Calculated properties

At the LAK on r2SCAN geometries level, an O atom (bonded to 3 Ga; 3.61 Å from the defect) (the higher in coupling of 2 such) at interstitial H (charge -1; as a hydroxyl; nearest metals Ga at 2.4 Å, Ga at 2.6 Å, Ga at 3.0 Å, Ga at 3.4 Å and Ga at 3.4 Å) in amorphous Ga2O3 (a-Ga2O3) (remark: such values missed their lab check; a learned potential made the glass; metals trap two of the electrons; includes a lasting rearrangement of the glass) shows a ¹⁷O QCC (C_Q) of 5.47 MHz.
According to LAK on r2SCAN geometries, an O atom (bonded to 2 Ga and 1 Zn; 3.71 Å from the defect) at an O vacancy (charge 0; the missing O was bonded to 3 Ga; nearest metals Ga at 1.5 Å, Ga at 1.6 Å, Ga at 2.2 Å, Ga at 3.1 Å and Zn at 3.5 Å) in amorphous Ga-Zn oxide (Ga:Zn = 5:1) (remark: such values missed their lab check; a learned potential made the glass; the sign means little, as η is near 1) has a ¹⁷O QCC (C_Q) of -4.88 MHz.
According to LAK on r2SCAN geometries, an O atom (bonded to 1 In and 3 Ga at 1.98 to 2.28 Å) in amorphous In-Ga-O with In:Ga = 1:5 (no defects, quench #7) (remark: such values missed their lab check; a learned potential made the glass) has a ¹⁷O QCC (C_Q) of -2.27 MHz.
At the HSE06 on r2SCAN geometries level, an O atom (bonded to 2 Ga and 1 Zn; 2.68 Å from the defect) at an O vacancy (charge 0; the missing O was bonded to 2 Ga and 1 Zn; nearest metals Ga at 1.5 Å, Ga at 1.7 Å, Ga at 3.5 Å, Ga at 3.6 Å and Zn at 3.6 Å) in amorphous Ga-Zn-O with Ga:Zn = 1:1 (remark: such values missed their lab check; a learned potential made the glass; includes a lasting rearrangement of the glass) shows a ¹⁷O QCC (C_Q) of 5.23 MHz.
According to DFT (r2SCAN), an O atom (bonded to 2 In and 1 Ga; 2.78 Å from the defect) at an O vacancy holding two H (charge +2; as one H on metal and a hydroxyl; the missing O was bonded to 2 In and 2 Ga; nearest metals Ga at 1.7 Å, In at 2.3 Å, In at 2.4 Å, Ga at 2.6 Å and In at 3.5 Å) in a-In–Ga–Zn–O with cation ratio In:Ga:Zn = 3:2:1 (remark: such values missed their lab check; a learned potential made the glass) has a ¹⁷O QCC (C_Q) of 6.14 MHz and a quadrupolar asymmetry of 0.13.
At the LAK on r2SCAN geometries level, an O atom (bonded to 1 In and 2 Ga; 3.38 Å from the defect) at interstitial H (charge -1; as H on metal; nearest metals In at 1.7 Å, Zn at 2.7 Å, Zn at 2.9 Å, Ga at 3.3 Å and Ga at 3.8 Å) in a-In–Ga–Zn–O with cation ratio In:Ga:Zn = 2:3:1 (remark: such values missed their lab check; a learned potential made the glass; usually not the lowest form at this charge; includes a lasting rearrangement of the glass) shows a ¹⁷O QCC (C_Q) of 5.64 MHz.
According to DFT (r2SCAN), an O atom (bonded to 2 In and 1 Ga; to 3 In and 1 Ga without the defect; 3.93 Å from the defect) at an O vacancy holding one H (charge -1; as H on metal; the missing O was bonded to 2 In and 2 Ga; nearest metals In at 1.9 Å, Ga at 1.9 Å, Ga at 2.1 Å, In at 2.6 Å and Ga at 3.5 Å) in amorphous In-Ga-O with In:Ga = 2:1 (remark: such values missed their lab check; a learned potential made the glass; metals trap two of the electrons, and in HSE06 such forms are almost never as stable as charge +1) has a ¹⁷O QCC (C_Q) of 3.06 MHz and a quadrupolar asymmetry of 0.55.
At the HSE06 on r2SCAN geometries level, an O atom (bonded to 3 In and 1 Zn; 2.76 Å from the defect) at an O vacancy holding one H (charge +1; as H on metal; the missing O was bonded to 2 In, 1 Ga and 1 Zn; nearest metals Ga at 1.7 Å, In at 2.2 Å, In at 2.3 Å, Zn at 2.7 Å and Ga at 3.2 Å) in amorphous In-Ga-Zn oxide (In:Ga:Zn = 3:1:1) (remark: such values missed their lab check; a learned potential made the glass; includes a lasting rearrangement of the glass) shows a ¹⁷O QCC (C_Q) of -2.67 MHz.